Calculated properties

Crystal	Space group	Theory	Formation energy per atom [eV/atom]
Al₂Cu₄Pa	No. 139	r2SCAN meta-GGA	-0.24
MnPa4O10	I4/m	r2SCAN meta-GGA	-3.63
CeHICl	No. 164	r2SCAN+rVV10	-1.74
Co₂Zr₃	No. 71	r2SCAN meta-GGA	-0.11